Crystal & Theory & Remark & Result \\
\hline
interstitial H in amorphous In-Sb oxide (In:Sb = 5:1) & HSE06 & a learned potential made the glass; not checked against measurements; leaves out levels buried in the valence band; some of its traps are shallow in r2SCAN, and may ionise in a larger cell & standard deviation over sites of the filled Kohn-Sham defect level (charge -1, as a hydroxyl beside two trapped electrons) 0.44 eV \\
an O vacancy in amorphous In-Si oxide (In:Si = 14:1) & r2SCAN & a learned potential made the glass; probably too shallow; leaves out levels buried in the valence band; some of its traps are shallow in r2SCAN, and may ionise in a larger cell & standard deviation over sites of the filled Kohn-Sham defect level (charge 0) 0.33 eV \\